Computed values

According to PBEsol+DMFT, CrV2WN4 (P-6m2) (uniaxial strain ε = +1.5% along [0001]) has a maximum long-time d-shell magnetic moment in the paramagnetic phase of 0.614 Bohr magnetons, a max. instantaneous d moment of 2.017 Bohr magnetons and a mass enhancement m*/m of 1.370. According to DFT (PBEsol), Ti3MoAl2 (P4/mmm) (at p = 4 GPa) has an atomic volume of 15.3 Å^3/atom. At the r²SCAN+D3(BJ)-ATM level, Rb2Li4UO6 (P-3m1) shows an atomic volume of 13.8 Å^3/atom. At the DFT (PBEsol) level, Zr3Ga (Pm-3m) shows a bulk modulus B of 109 GPa.